Q: What does HSE06 with spin-orbit coupling where it matters, at 300 K give for Ag2BeSnS4 (space group I-42m)?
A: The hole density-of-states effective mass (HSE06) is 1.68 m0.

Q: What does HSE06 with spin-orbit coupling where it matters, at 300 K give for Ga$_{5}$P$_{3}$Se$_{3}$ (space group Pmm2, orthorhombic) (carriers: holes)?
A: The hole density-of-states effective mass (HSE06) is 1.53 m0.

Task: estimate the HSE06 with spin-orbit coupling where it matters, at 300 K result for GaGeTe (space group R$\bar{3}$m, rhombohedral).
Answer: hole density-of-states effective mass (HSE06) 0.28 m0

Task: estimate the HSE06 hybrid DFT result for Ca2PtN2 (space group I4/mmm) (remark: without spin-orbit coupling).
Answer: hole density-of-states effective mass (HSE06) 2.19 m0, N$_{v}$*K* for holes (HSE06) 6.6, minimum effective mass of holes over all directions at the HSE06 level 0.55 m0, HSE06-calculated hole mass m$_{h}$ along the highest-mass direction 0.87 m0, HSE06 minimum direct VB1–VB2 splitting near the VBM 0.01 eV and assured hole Fermi surface complexity factor (HSE06) 4.3

Task: estimate the HSE06 with spin-orbit coupling where it matters, at 300 K result for CaY2O4 (space group Cmce).
Answer: hole density-of-states effective mass (HSE06) 3.35 m0

Q: What does HSE06 with spin-orbit coupling where it matters, at 300 K give for Sn(SCN)$_{2}$ (space group P$\bar{1}$, triclinic)?
A: The hole density-of-states effective mass (HSE06) is 2.51 m0 and the HSE06 electron DOS mass is 1.79 m0.

Task: estimate the HSE06 with spin-orbit coupling where it matters, at 300 K result for inverse spinel Zn$_{2}$SnO$_{4}$ (space group Imma, orthorhombic).
Answer: hole density-of-states effective mass (HSE06) 6.73 m0

Task: estimate the HSE06 hybrid DFT result for ordered In$_{0.25}$Ga$_{0.75}$N (space group Cm, monoclinic).
Answer: hole density-of-states effective mass (HSE06) 1.32 m0, N$_{v}$*K* for holes (HSE06) 1.4, minimum effective mass of holes over all directions at the HSE06 level 0.53 m0, HSE06-calculated hole mass m$_{h}$ along the highest-mass direction 2.47 m0, HSE06 minimum direct VB1–VB2 splitting near the VBM 0.04 eV and assured hole Fermi surface complexity factor (HSE06) 1.4

Q: What does HSE06 with spin-orbit coupling where it matters, at 300 K give for ullmannite-type BiIrS?
A: The hole density-of-states effective mass (HSE06) is 1.30 m0.

Task: estimate the HSE06 with spin-orbit coupling where it matters, at 300 K result for PtSi$_{3}$P$_{2}$ (space group P1, triclinic).
Answer: hole density-of-states effective mass (HSE06) 0.49 m0

Q: What does HSE06 with spin-orbit coupling where it matters, at 300 K give for Tl$_{2}$SnSb$_{2}$S$_{6}$ (space group P$\bar{3}$, trigonal)?
A: The hole density-of-states effective mass (HSE06) is 6.14 m0 and the HSE06 electron DOS mass is 0.39 m0.

Q: What does HSE06 with spin-orbit coupling where it matters, at 300 K give for Ba$_{3}$Ga$_{3}$TaSi$_{2}$O$_{14}$ (space group P321, trigonal) (carriers: holes)?
A: The hole density-of-states effective mass (HSE06) is 7.27 m0.

Q: What does HSE06 with spin-orbit coupling where it matters, at 300 K give for AgAlSeS (space group Cc, monoclinic)?
A: The hole density-of-states effective mass (HSE06) is 1.73 m0.

Q: What does HSE06 with spin-orbit coupling where it matters, at 300 K give for BaAg2SnS4 (space group I222)?
A: The hole density-of-states effective mass (HSE06) is 0.48 m0.

Q: What does HSE06 with spin-orbit coupling where it matters, at 300 K give for chalcopyrite MgSiP2 (space group I-42d)?
A: The hole density-of-states effective mass (HSE06) is 0.46 m0.

Task: estimate the HSE06 with spin-orbit coupling where it matters, at 300 K result for thortveitite-type In2Ge2O7 (space group C2/m).
Answer: hole density-of-states effective mass (HSE06) 5.21 m0